alpha-lithium nitride, (10-10)-oriented surface, 9.4 Å film by HSE06@PBE => ionization potential 3.66 eV
PrFe2GaSb (space group I4mm), (100) surface, 8.2 Å film by SevenNet-l3i5 (machine-learned potential) => surface energy 0.94 J/m²
PtNi$_2$ (space group Immm), (001)-oriented surface, 15.5 Å film by GGA-PBE => density of states within about 0.2 eV of the Fermi level 1.570 states/eV per atom, spin polarisation near the Fermi level -66.28 %, largest spin moment on one atom 0.806 μB
Sb$_2$Se$_2$Te (space group R3m), 2D sheet, 2 layers by HSE => calculated band gap 0.53 eV
CoPtSi$_2$ (space group Pmc2$_1$), (010)-oriented surface, 11.8 Å film by GGA-PBEsol => work function 4.80 eV
ScCu$_3$In$_2$O$_6$ (space group C2/m), (010)-oriented surface, 4.9 Å film by PBE+U => calculated smallest direct gap 1.009 eV
PbSnSeTe (space group R3m), (11-20) surface, 6.6 Å film by GGA-PBEsol => ionization potential 4.43 eV
In$_2$AlGaSe$_2$Te$_2$ (space group Pm) by PBE+D3(BJ) => density 5.204 g/cm³, mean distance to the nearest neighbour 2.581 Å, lattice constant a 7.003 Å, lattice constant b 4.031 Å, lattice constant c 8.676 Å, β of the conventional cell 105.5 °